Calculated properties

Cu3InO2 in No. 72 by HSE → density of states within about 0.4 eV of the Fermi level 0.052 states/eV per atom, shear modulus (Hill average) 9.30 GPa, Young's modulus (Hill average) 26.92 GPa, Poisson's ratio (Hill average) 0.447
Ga5Mn6 in No. 194, neutral interstitial hydrogen atom, 44-atom cell by GGA-PBEsol → density of states within about 0.4 eV of the Fermi level 0.699 states/eV per atom, spin polarisation near the Fermi level 19.09 %, net spin moment of the cell 46.69 μB, largest spin moment on one atom 2.389 μB
InPd3 in No. 221, vanadium atom occupying an indium lattice site, 1 in 8 by HSE → density of states within about 0.4 eV of the Fermi level 0.448 states/eV per atom
W2Ru5Co in Amm2, Mo substituting for W (site 1 of 2), 1 in 8 by LDA → density of states within about 0.4 eV of the Fermi level 0.930 states/eV per atom
BaCo2S3 in No. 63 by BEEF-vdW → density of states within about 0.4 eV of the Fermi level 0.919 states/eV per atom, spin polarisation near the Fermi level -1.94 %, largest spin moment on one atom 1.378 μB
MoTa3 in No. 139 by HSE → density of states within about 0.4 eV of the Fermi level 0.874 states/eV per atom
Ru6NiAl7 in R-3, In substituting for Al (next to 2 Ni and 6 Ru), 1 in 14 by GGA-PBEsol → density of states within about 0.4 eV of the Fermi level 0.705 states/eV per atom
Sr2AuIn6 in P-3, neutral Sr vacancy, 27-atom cell by r²SCAN+SOC → density of states within about 0.4 eV of the Fermi level 0.457 states/eV per atom
V2NiAu in P4/mmm, neutral V-on-Au antisite, 32-atom cell by LDA → density of states within about 0.4 eV of the Fermi level 1.133 states/eV per atom
Si3Y5 in No. 193, lutetium atom occupying an yttrium lattice site (15-fold site), 1 in 20 by r²SCAN+SOC → density of states within about 0.4 eV of the Fermi level 0.557 states/eV per atom
Al3PtTi2 in No. 194 by r²SCAN → density of states within about 0.4 eV of the Fermi level 0.527 states/eV per atom, spin polarisation near the Fermi level -16.23 %, largest spin moment on one atom 0.910 μB
rocksalt scandium monosulfide by LDA → density of states within about 0.4 eV of the Fermi level 0.486 states/eV per atom